First-principles data

Crystal & Symmetry & Method & Bulk modulus [GPa] \\
\hline
Pt3Nb2 & I4/mmm & PET-OMat-S (machine-learned potential) & 216 \\
NiCuYB2C & I-4m2 & SevenNet-l3i5 (machine-learned potential) & 158 \\
Hg4SSe2Te & Pmm2 & LDA & 55 \\
Ge2Sb2Se5 & R3m & rVV10 & 36 \\
In2BiSbO8 & Immm & PBEsol & 159 \\
SrGeAs2O8 & C2/m & MACE-MPA-0 (machine-learned potential) & 62 \\
GaZn2Zr2Ge & P-6m2 & PET-OMAD-S (machine-learned potential) & 115 \\
ordered ZrS1.5Se0.5 & Pm & rVV10 & 37 \\
CuMg2Pt3 & P-3m1 & PBEsol & 161 \\
RhYSi & P4/nmm & HSE06 & 106 \\
B2PN & R3m & LDA & 233 \\
K3CdH5 & I4/mcm & MACE-MPA-0 (machine-learned potential) & 23 \\